hybrid DFT (HSE06) run on tetragonal AgCoHf4 (#123) finished: heat of formation = -0.22 eV/atom
SOGGA11 run on TiPd2 (I4/mmm), -2% uniaxial strain along [001] (remark: without LO-TO splitting) finished: maximum zone-center phonon frequency (no LO-TO splitting) = 200 cm^-1
HISS run on Y3Ni2Au (P4/mmm) (remark: without LO-TO splitting) finished: maximum zone-center phonon frequency (no LO-TO splitting) = 186 cm^-1
PET-OMat-S (machine-learned potential) run on trigonal La3Te2S (#164), at p = 6 GPa finished: volume per atom = 28.5 Å³ per atom